Calculations on rhombohedral ZnNi4Ti3 in R-3m with DFT (r2SCAN) yield a net magnetization of 0.00 μ_B/atom.